Computed values

| Compound | Symmetry | Case | Functional | Shortest In–S separation, defect charge -1 [Å] | Δr(In) from the lattice site, q = -1 [Å] |
|---|---|---|---|---|---|
| Ge4SeS3 | P-1, no. 2 | In(Ge) center, ordered alloy, Wyckoff position 2i, coordinated by 3 S at an average distance of 2.44 Å | r²SCAN+rVV10 | 2.74 | 0.31 |